MgPb2SnTe2S2 in P2/m | optB86b-vdW (remark: doubtful: it includes the strain energy of another functional's geometry) | excess enthalpy over a mechanical mixture of P2/m MgPb2SnTe4 and P2/m MgPb2SnS4: 87.41 meV per atom
SnPb2MgTeS3 in Pm, no. 6 | r2SCAN+rVV10 | excess enthalpy over a mechanical mixture of P2/m MgPb2SnTe4 and P2/m MgPb2SnS4: 24.34 meV per atom